Computed values

RPBE//r2SCAN+rVV10 predicts that the etch step *Sr + *OH + HF(g) + H2O(g) → *Sr-F + H2O(g) + H2O(g) (HF turning OH into H2O, with H2O as the proton's relay, with its F going to Sr) on hydroxylated tetragonal SrTiO3(001), SrO-ended, with 3.3 OH that bridge two Sr and 3.3 lattice OH per nm² (A = 1.21 nm² per surface cell) (remark: not checked against measurements; a higher saddle may lie on the way; the saddle covers only a later part of the step; the saddle may be that of another motion; the surface is metastable, as it has a lower form) has an activation barrier (from the start of the path) of 0.04 eV, a transition-state energy (relative to the separated reactants) of -1.50 eV and an overall barrier (largest rise from any state to a later one, desorption included) of 0.71 eV.
DD-PBE0 on HSE06 geometries gives a F–F defect pair (Fᵢ–Fᵢ) in bixbyite In₂O₃ (charge -1, spin 1/2, about C1 symmetry, nucleus: O with 4 In at 2.13 to 2.20 Å, 2.67 Å from the atom with the most spin) an isotropic ¹⁷O hyperfine coupling a of -7.34 MHz, an axial ¹⁷O hyperfine coupling b (A∥ = a + 2b) of -8.88 MHz, a quadrupole coupling eQVzz/h of ¹⁷O of 1.27 MHz and a net spin on the atom (in its Voronoi cell) of 0.048 electrons.
LAK + Boltzmann transport with a constant mean free path gives BaRh₂P₂ [I4/mmm] (r²SCAN geometry) (remark: not checked against measurements) a transverse orbital magnetoresistance Δρ/ρ (averaged over three axes, with field times mean free path at 100 T nm) of 0.97 %, a transverse orbital magnetoresistance Δρ/ρ (averaged over three axes, with field times mean free path at 1000 T nm) of 33 %, a longitudinal orbital magnetoresistance Δρ/ρ (averaged over three axes, with field times mean free path at 100 T nm) of 0.38 % and a longitudinal orbital magnetoresistance Δρ/ρ (averaged over three axes, with field times mean free path at 1000 T nm) of 12 %.
r2SCAN + Boltzmann transport predicts that fcc aluminum (111) surface with 8.1 hydrogen atoms per square nanometer, deposited at random sites and annealed (mean over 2 configurations, 111 Å² surface unit cell) (remark: this method missed its lab check) has a diffuseness 1 - p of electron scattering (share of drift momentum lost, 0 if specular) of 0.786 and an added resistivity times thickness per surface of a thick film of 7.45 μΩ cm nm.
B2GP-PLYP-D3(BJ)//ωB97X-D3(BJ) gives the gas-phase dissociative ionization e⁻ + Ge(O)Me → GeO⁺ + CH3 + 2 e⁻ (remark: not checked against measurements) a thermochemical threshold energy at 0 K of 11.40 eV.
PBE0-D3(BJ)//ωB97X-D3(BJ) gives the gas-phase dissociative ionization e⁻ + nPrCHO → CH2CHO + C2H5⁺ + 2 e⁻ (parent molecule: butanal) a thermochemical threshold energy at 0 K of 11.49 eV.
a collision-limit estimate on PBE0-D3(BJ) gives the gas-phase reaction GeMeF3 → GeF3 + Me (remark: not checked against measurements) a log10 of an upper bound on the high-pressure rate constant in s⁻¹ (200 °C) of -20.4, a log10 of an upper bound on the high-pressure rate constant in s⁻¹ (300 °C) of -13.6 and a log10 of an upper bound on the high-pressure rate constant in s⁻¹ (400 °C) of -8.9.
LAK gives interstitial H in a stack of amorphous Ta2O5 between TiN(001) electrodes (5.7 Å from the electrode's outer plane at interface 1, in the amorphous Ta2O5, 8.6×10¹³ per cm²) (remark: one site in one model; the oxide holds a little charge at the Fermi level) a charge state at the electrode's Fermi level of -1 e.
r2SCAN+rVV10 gives a free-standing (01-11) film of 6 cation layers cut from hexagonal (P-3m1) La2O3 (indexed on a 3.9 × 3.9 × 6.1 Å cell, in-plane lattice relaxed, with areas as cut, bare) (remark: this method missed its lab check) a change from the bulk in the spacing between cation layers 1 and 2 (counted from the surface, mean of both faces) of 0.2 %, a change from the bulk in the spacing between cation layers 2 and 3 (counted from the surface, mean of both faces) of 3.3 % and a change from the bulk in the spacing between cation layers 3 and 4 (counted from the surface, mean of both faces) of 1.5 %.
ωB97M(2)//PBE0-D3(BJ) gives the gas-phase reaction B(tBu)3 → BH(tBu)2 + Me2C=CH2 (remark: not checked against measurements) a reaction enthalpy at 298 K of 35.7 kJ/mol.
r2SCAN on r2SCAN+rVV10 geometries gives a surface Si atom (bonded to 3 Si, and to Hf of the adsorbate; 0.1 Å above the adsorbate-free surface's top heavy atom) beside the adsorbed product of the step Si-H* + Hf(OMe)4 → Si-Hf(OMe)3* + MeOH on H-terminated Si(100)-(2×1) (one H per dimer atom) (coverage 0.85 × 10¹⁴ cm⁻²) (remark: the product may have lower forms) a Bader charge of Si (ground state) of -0.22 e and a Bader charge of Si (with the core hole, counting its charge) of -1.41 e.
ωB97M-V/SMD//B3LYP-D4 with 12 explicit outer waters predicts that Ru(CH₄N₂S)(H₂O)₅³⁺ (aq) (octahedral, doublet, ligand bound by 1 S; ligand, in any protonation state: thiourea) has a total intrinsic atomic orbital charge on the outer waters of 0.85 e.
HSE06-D3//r2SCAN+rVV10 gives SiHMe3 adsorbed on chlorinated monoclinic HfO2(-111), with 2.3 terminal Cl and 6.9 bridging Cl per nm² (non-dissociative adsorption, θ = 0.76 nm⁻²) (remark: not checked against measurements) an adsorption energy (negative if bound) of -0.53 eV.
r2SCAN+rVV10//rev-vdW-DF2 predicts that the NH₂ adsorbate on Ru(0001) (remark: the same calculation in rev-vdW-DF2 missed its lab check) has a formation energy (against NH3(g) and H2(g)) of -0.81 eV.
ωB97M-V//r2SCAN+rVV10 predicts that atomic Cl adsorbed on amorphous SiO2 with 4.1 F per nm² (coverage of 0.69 × 10¹⁴ cm⁻²) (remark: not checked against measurements; one small patch, and a learned potential made the glass; the surface is metastable, as it has a lower form) has an adsorption energy (negative if bound) of -0.25 eV and an adsorption energy (against half a free Cl2 molecule) of 1.00 eV.
HSE06 ΔSCF on r2SCAN+rVV10 geometries gives an N atom (bonded to H, N and C) of gaseous methylhydrazine (MeNHNH2) (isolated, in vacuum) a core-level N 1s binding energy (from the vacuum level, calibrated to one measured line) of 405.75 eV and a core-level N 1s binding-energy shift (relative to N bonded to 3 H in gaseous NH3) of 0.23 eV.
rev-vdW-DF2 predicts that the dissociation of adsorbed SiF₂CH₃ into adsorbed CH₃ and SiF₂ on the Si-terminated Mo₃Si(110) surface (remark: this method missed its lab check) has an activation barrier from the adsorbed reactant of 0.70 eV.
ωB97X-D3(BJ) predicts that gaseous Ru(CH2)Cp(CO)2 has a dipole moment of 3.18 D.
ωB97M-V//PBE0-D3(BJ) gives the gas-phase reaction [MnBr2]2 → 2 MnBr2 (remark: not checked against measurements; spin-contaminated; a ground state's spin is unsure) a dissociation enthalpy at 298 K of 148.4 kJ/mol, a Gibbs energy of reaction at 298 K and 1 bar of 98 kJ/mol, a Gibbs energy of reaction at 500 K and 1 bar of 63 kJ/mol and a Gibbs energy of reaction at 700 K and 1 bar of 28 kJ/mol.
HISS predicts that interstitial O in amorphous In-Ga-Zn oxide (In:Ga:Zn = 1:1:2) (at a site where it rests at charge 0 as a peroxide ion, with O bonded to Zn at 1.96 Å, In at 2.16 Å, and O bonded to Zn at 2.00 Å, Zn at 2.25 Å) (remark: a learned potential made the glass; not checked against measurements, and a related check on crystals missed; a single hole may be bound too weakly; one site in one model) has an effective correlation energy U of -1.28 eV.
r2SCAN-D4//ωB97X-D3(BJ) gives the gas-phase dissociative electron attachment e⁻ + InH2Ph → InHPh⁻ + H (remark: not checked against measurements) a thermochemical threshold energy at 0 K of 1.42 eV.
r2SCAN+rVV10 gives a vacancy of Mo beside an adatom of H in free-standing monolayer 2H-MoSe2 (remark: such values missed their lab check) a transition level above valence band (-1/-2) of 1.84 eV, a transition level below conduction band (-1/-2) of -0.27 eV and a transition level relative to the vacuum level (-1/-2) of -3.74 eV.
DFT-LDA gives 8-layer 3R-MoS₂ (AbA BcB CaC AbA BcB CaC AbA BcB) (stacking notation starts at the bottom, capitals mark anions) (remark: not checked against measurements) a mean electrostatic potential at layer 2's atoms minus layer 1's (from the bottom) of -68.2 mV, a mean electrostatic potential at layer 3's atoms minus layer 2's (from the bottom) of -83.2 mV, a mean electrostatic potential at layer 4's atoms minus layer 3's (from the bottom) of -83.0 mV, a mean electrostatic potential at layer 5's atoms minus layer 4's (from the bottom) of -83.2 mV, a mean electrostatic potential at layer 6's atoms minus layer 5's (from the bottom) of -83.0 mV and a mean electrostatic potential at layer 7's atoms minus layer 6's (from the bottom) of -83.2 mV.
r2SCAN+rVV10 on rescaled rev-vdW-DF2 geometries gives substitutional Ge at the Co site 0.1 Å below the Co/Si-terminated CoSi(100) surface (remark: the same calculation in rev-vdW-DF2 missed its lab check on pure metals; the slab may have a lower magnetic state) a segregation energy (from the like site 4.3 Å deep, negative if this site is favored) of -3.29 eV.